Simulation summary

We ran LAK on r²SCAN geometries on a Zn atom (bonded to 4 O; 2.41 Å from the defect) at interstitial H (charge -1; as a hydroxyl; nearest metals Ga at 2.4 Å, Zn at 2.4 Å, Ga at 2.7 Å, Ga at 2.9 Å and Ga at 2.9 Å) in a-GaZnO (Ga:Zn = 2:1) (remark: such values missed their lab check; a learned potential made the glass; metals trap two of the electrons, and in HSE06 such forms are almost never as stable as charge +1; includes a lasting rearrangement of the glass) and found that its quadrupole coupling C_Q of ⁶⁷Zn is 17.8 MHz.
We ran r²SCAN + transition-state theory on oxygen vacancy (V_O) in amorphous indium zinc oxide with In:Zn = 1:2 (156-atom supercell, sample 3) (remark: a learned potential made the glass; not checked against measurements) and found that its log10 of the defect's diffusivity in cm²/s (charge +2, at 100 °C) is -19.4, its log10 of the defect's diffusivity in cm²/s (charge +2, at 200 °C) is -15.7, its log10 of the defect's diffusivity in cm²/s (charge +2, at 300 °C) is -13.2 and its log10 of the defect's diffusivity in cm²/s (charge +2, at 400 °C) is -11.5.